La3Ni3Cu (Cmcm, #63)
functional: r2SCAN meta-GGA
formation enthalpy: -0.2 eV atom⁻¹

Cs2MgSiO4 (Cmc21, #36)
functional: r²SCAN+U
formation enthalpy: -2.7 eV atom⁻¹